DFT results

1. Mg2HgZn3S6 (space group P3m1): TASK hole eff. mass (directional harmonic avg.) 0.693 m_0
2. titanium nitride Ti₆N (space group P-31m, #162): SCAN volume 15.3 Å^3/atom
3. Sc-Rh-Ag compound ScRhAg₂ (space group I4/mmm, #139): PET-OMat-S (machine-learned potential) (remark: without LO-TO splitting) top zone-centre optical mode 213 cm⁻¹
4. Al2Si (space group P-3m1): DFT-LDA density of electronic states g(E) within roughly 0.2 eV on either side of the Fermi level 0.345 states/eV per atom, ⟨v_F⟩ 10.36 10⁵ m/s
5. Z phase (CrTaN): r²SCAN min. optical phonon freq. at Γ (imag. as negative) 111.0 cm⁻¹
6. SnHfSe₂Te₂ (space group C2/m, #12), biaxially strained by -1% in the (100) plane: r2SCAN+D3(BJ) (remark: doubtful: it relaxed to a cell whose proportions differ from the given one's by over 8%) density of electronic states g(E) within roughly 0.2 eV on either side of the Fermi level 0.258 states/eV per atom, E(ε) − E(0) 1.595 meV atom⁻¹, mean biaxial stress (tension positive) -0.917 GPa
7. Mg-Au-Al compound MgAu₂Al (space group Cm, #8): PET-OMAD-S (machine-learned potential) Voigt–Reuss–Hill shear modulus 29.41 GPa, polycrystalline Young's modulus (Hill) 80.48 GPa, Voigt-Reuss-Hill Poisson ratio ν_VRH 0.368, speed of sound (longitudinal, polycrystalline) 3.573 km s⁻¹, v_t (polycrystal) 1.633 km s⁻¹, elastic-constant Debye temperature T_D 214.1 K
8. AlVO4 (space group C2/m): GGA-PBEsol min. optical phonon freq. at Γ (imag. as negative) 96.22 cm⁻¹, ε_∞ (isotropic average) 4.131, isotropically averaged refractive index n(λ → ∞) 2.033